## langasite-type Sr3Ga3TaSi2O14
r2SCAN+rVV10 results
theoretical energy band gap: 4.71 eV

## TlCl in Pm-3m
PBEsol results
theoretical energy band gap: 1.80 eV
measured: band gap 3.22 eV (indirect)

## szomolnokite (FeSO4·H2O) in No. 15
B3LYP results
theoretical energy band gap: 4.16 eV

## chalcopyrite LiInTe2
r2SCANh results
theoretical energy band gap: 2.44 eV
measured: band gap 1.46 eV (chalcopyrite)